{"compound": "1T-PtTe2", "experiment": "a = 4.01, c = 5.201 Å (CdI2 type), density = 10.16 g/cm³ (moncheite)", "method": "DFT (PBE)", "unit-cell parameter a [Å]": 4.086, "c lattice constant [Å]": 5.379, "density ρ [g/cc]": 9.614, "⟨dNN⟩ [Å]": 2.724, "minimum atomic pair distance r_min [Å]": 2.724}